Simulation summary

Q: What does vdW-DF-C09 give for LaBi2O4Cl in P4/mmm (+1% (001) biaxial strain, out-of-plane dimension fixed)?
A: The mean electron effective mass is 0.28 electron masses.